Calculations on Ba4SeSH4 (Cmmm, orthorhombic) with vdW-DF3-opt2 yield a me* of 0.49 m_e. Calculations on hexagonal TiB2 with HSE06 (remark: without LO-TO splitting) yield a top zone-centre optical mode of 920 cm^-1. With SOGGA11-X, we obtain for alpha-MgCl2 (R-3m) a calculated bandgap energy of 8.91 eV. In experiments on it, the band gap is 9.2 eV. Calculations on Ti2MoSn (Ama2, orthorhombic) with MACE-MPA-0 (machine-learned potential) yield an isotropic shear modulus μ (Hill approximation) of 62.77 GPa, an E_Hill of 164.9 GPa, a ν (Hill average) of 0.313, a longitudinal sound velocity vl (polycrystalline) of 5.536 km s⁻¹, a shear sound speed (polycrystalline) of 2.886 km s⁻¹ and a Debye temperature (elastic) of 373.2 K. Calculations on TiSi2C3 (P3m1, trigonal) with PBEsol (remark: doubtful) yield an average high-frequency dielectric constant of 12.01 and a zero-frequency electronic refractive index (directional average) of 3.466. With r2SCAN, we obtain for RbNaAuBi (Ama2, orthorhombic) a lowest optical-branch frequency at the BZ center (negative for an imaginary mode) of 27.63 cm^-1. With LDA, we obtain for Mg2HgZnS4 (P3m1, trigonal) a mean atomic volume of 21.8 Å3/atom. With HISS+SOC, we obtain for Fr4ZnAs2 (R-3m, rhombohedral) (cell parameters taken from Fr4ZnP2) a calculated minimum vertical band gap of 1.324 eV. With mBEEF, we obtain for PbCdSn2Te2Se2 (Pmmm, orthorhombic) (remark: doubtful: the cell and its end members may not have kept one structure) an enthalpy of mixing ΔH_mix from the Pmmm end members PbCdSn2Se4 and PbCdSn2Te4 of 31.87 meV atom⁻¹. Calculations on Zn2STe (R3m, rhombohedral) ((10-10) plane strained biaxially by +1%) with Stillinger-Weber (force field) yield an E_strained − E_unstrained of 2.132 meV atom⁻¹ and a half-trace of the in-plane stress tensor (compression negative) of 1.399 GPa. Calculations on NaIrTe2 (P6_3/mmc, hexagonal) ((0001) plane strained biaxially by +0.75%) with r2SCAN yield a calculated bandgap energy of 0.70 eV. With HISS, we obtain for WNbMo4 (P-3m1) a bulk modulus K of 286 GPa. With LDA, we obtain for Ca2LaInN (P4/mmm, tetragonal) a density of states within about 0.2 eV of the Fermi energy of 0.960 states/eV per atom. Calculations on K3Nb2BiO9 (P-3m1, trigonal) with HSE06 yield a calculated minimum vertical band gap of 3.167 eV. With revM11, we obtain for CdZnPbO4 (Imma) a calculated bandgap energy of 6.46 eV. Calculations on BaSr2Mg6N6 (P-31m) with vdW-DF-cx yield a hole eff. mass (directional harmonic avg.) of 0.443 m_e.